First-principles data

a layer of atomic O on the Al/Rh-terminated RhAl(110) surface, 10.6 O atoms/nm²
functional: BEEF-vdW on rescaled rev-vdW-DF2 geometries
remark: the same calculation in rev-vdW-DF2 missed its lab check on pure metals; the layer reconstructs the surface, and other reconstructions may be lower
mean adsorption energy per O atom (O taken from gaseous H2O minus H2, negative if exothermic): -0.52 eV

layer of atomic O on the Al/Sc-terminated Al3Sc(111) surface, O at a coverage of 10.3 × 10¹⁸ atoms m⁻²
functional: BEEF-vdW on rescaled rev-vdW-DF2 geometries
remark: the same calculation in rev-vdW-DF2 missed its lab check on pure metals; the layer reconstructs the surface, and other reconstructions may be lower
mean adsorption energy per O atom (O taken from gaseous H2O minus H2, negative if exothermic): -2.21 eV

layer of atomic O on the Si-terminated tetragonal WSi2(112) surface, O at a coverage of 9.7 × 10¹⁸ atoms m⁻²
functional: r2SCAN+rVV10 on rescaled rev-vdW-DF2 geometries
remark: the same calculation in rev-vdW-DF2 missed its lab check on pure metals; the layer reconstructs the surface, and other reconstructions may be lower
mean adsorption energy per O atom (O taken from gaseous H2O minus H2, negative if exothermic): -1.45 eV

a layer of atomic O on the Si-terminated CoSi2(111) surface, 10.1 O atoms/nm²
functional: r2SCAN+rVV10 on rescaled rev-vdW-DF2 geometries
remark: the same calculation in rev-vdW-DF2 missed its lab check on pure metals; the thin clean slab is slightly more stable with its upper planes slid; the layer reconstructs the surface, and other reconstructions may be lower; metastable, as a structure with a displaced host atom lies lower
mean adsorption energy per O atom (O taken from gaseous H2O minus H2, negative if exothermic): -0.75 eV

layer of atomic O on the Ru/Si-terminated CsCl-type RuSi(110) surface, O at a coverage of 5.5 × 10¹⁸ atoms m⁻²
functional: RPBE on rescaled rev-vdW-DF2 geometries
remark: the same calculation in rev-vdW-DF2 missed its lab check on pure metals; the layer reconstructs the surface, and other reconstructions may be lower
mean adsorption energy per O atom (O taken from gaseous H2O minus H2, negative if exothermic): 0.08 eV